{"formula": "NiAl", "sg": "Pm-3m", "case": "free-standing 1.92 nm diameter [111] nanowire, 122 atoms per repeat, as Al61Ni61, 300 K, current along the wire", "xc": "DFT-r2SCAN", "remark": "not checked against measurements", "conductance in the ballistic limit [G₀]": 29.2, "area-normalized ballistic conductance [×10¹⁵ S/m²]": 0.784, "ballistic conductance per area normalized to the bulk value": 0.725, "fraction of bulk conductivity at the same constant scattering time": 0.457}
{"formula": "OsSi", "sg": "No. 221", "case": "free-standing 1.18 nm diameter [110] nanowire, 36-atom Os18Si18 repeat unit, axial transport at 300 K", "xc": "RPBE on rescaled r2SCAN geometries", "remark": "not checked against measurements; functionals differ widely on its moments; its moments gain little, and may vanish with more k-points", "ballistic conductance at E − EF = -0.2 eV [G₀]": 7.35, "ballistic conductance at E − EF = -0.1 eV [G₀]": 9.37, "ballistic conductance at E − EF = +0.1 eV [G₀]": 7.83, "ballistic conductance at E − EF = +0.2 eV [G₀]": 5.97}
{"formula": "Cu3Al", "sg": "No. 59", "case": "free-standing 0.49 nm diameter [010] nanowire, 8-atom periodic unit of composition Al2Cu6, a shorter than b, T = 300 K, axial transport", "xc": "DFT-r2SCAN", "remark": "not checked against measurements; magnetic here, unlike the bulk, perhaps spuriously; another spin state competes", "ballistic conductance at E − EF = -0.2 eV [G₀]": 2.48, "ballistic conductance at E − EF = -0.1 eV [G₀]": 2.10, "ballistic conductance at E − EF = +0.1 eV [G₀]": 1.78, "ballistic conductance at E − EF = +0.2 eV [G₀]": 1.48}
{"formula": "Cu2Al3", "sg": "No. 164", "case": "free-standing 0.74 nm diameter [2-1-10] nanowire, 12-atom Al7Cu5 repeat unit, axial transport at 300 K", "xc": "RPBE on rescaled r2SCAN geometries", "remark": "not checked against measurements; partly reconstructed from the ideal cut", "ballistic conductance at E − EF = -0.2 eV [G₀]": 4.24, "ballistic conductance at E − EF = -0.1 eV [G₀]": 4.06, "ballistic conductance at E − EF = +0.1 eV [G₀]": 5.92, "ballistic conductance at E − EF = +0.2 eV [G₀]": 5.46}
{"formula": "PdSi", "sg": "No. 62", "case": "free-standing 0.73 nm diameter [100] nanowire, 16-atom Pd8Si8 repeat unit, axial transport at 300 K", "xc": "DFT-r2SCAN", "remark": "not checked against measurements; partly reconstructed from the ideal cut", "conductance in the ballistic limit [G₀]": 3.40, "area-normalized ballistic conductance [×10¹⁵ S/m²]": 0.622, "ballistic conductance per area normalized to the bulk value": 1.03, "fraction of bulk conductivity at the same constant scattering time": 0.461}
{"formula": "Pt2Si", "sg": "No. 139", "case": "free-standing 1.09 nm diameter [100] nanowire, 24-atom Pt16Si8 repeat unit, axial transport at 300 K", "xc": "DFT-r2SCAN", "remark": "not checked against measurements", "ballistic conductance at E − EF = -0.2 eV [G₀]": 7.70, "ballistic conductance at E − EF = -0.1 eV [G₀]": 7.16, "ballistic conductance at E − EF = +0.1 eV [G₀]": 6.08, "ballistic conductance at E − EF = +0.2 eV [G₀]": 5.02}
{"formula": "Al3Zr", "sg": "I4/mmm", "case": "free-standing 0.96 nm diameter [110] nanowire, D023 structure, 24 atoms per repeat, as Al18Zr6, 300 K, current along the wire", "xc": "DFT-r2SCAN", "remark": "not checked against measurements; magnetic here, unlike the bulk, perhaps spuriously; functionals differ widely on its moments; another spin state competes", "conductance in the ballistic limit [G₀]": 2.08, "area-normalized ballistic conductance [×10¹⁵ S/m²]": 0.220, "ballistic conductance per area normalized to the bulk value": 0.513, "fraction of bulk conductivity at the same constant scattering time": 0.157, "percentage of ballistic conductance carried by majority-spin electrons [%]": 91}
{"formula": "IrSi", "sg": "No. 62", "case": "free-standing 1.33 nm diameter [010] nanowire, 32-atom Ir16Si16 repeat unit, axial transport at 300 K", "xc": "PBEsol + non-self-consistent spin-orbit coupling on rescaled r2SCAN geometries", "remark": "not checked against measurements", "conductance in the ballistic limit [G₀]": 10.8, "area-normalized ballistic conductance [×10¹⁵ S/m²]": 0.607, "ballistic conductance per area normalized to the bulk value": 0.893, "fraction of bulk conductivity at the same constant scattering time": 0.502}
{"formula": "Mo3Al", "sg": "Pm-3n", "case": "free-standing 0.56 nm diameter [100] nanowire, 8 atoms per repeat, as Al2Mo6, 300 K, current along the wire", "xc": "PBEsol + non-self-consistent spin-orbit coupling on rescaled r2SCAN geometries", "remark": "not checked against measurements", "ballistic conductance at E − EF = -0.2 eV [G₀]": 4.80, "ballistic conductance at E − EF = -0.1 eV [G₀]": 5.43, "ballistic conductance at E − EF = +0.1 eV [G₀]": 4.23, "ballistic conductance at E − EF = +0.2 eV [G₀]": 5.51}
{"formula": "TiSi2", "sg": "Cmcm", "case": "free-standing 1.47 nm diameter [100] nanowire, 42 atoms per repeat, as Ti14Si28, 300 K, current along the wire", "xc": "PBEsol on rescaled r2SCAN geometries", "remark": "not checked against measurements; functionals differ widely on its moments; its moments gain little, and may vanish with more k-points", "conductance in the ballistic limit [G₀]": 6.48, "area-normalized ballistic conductance [×10¹⁵ S/m²]": 0.301, "ballistic conductance per area normalized to the bulk value": 0.796, "fraction of bulk conductivity at the same constant scattering time": 0.292}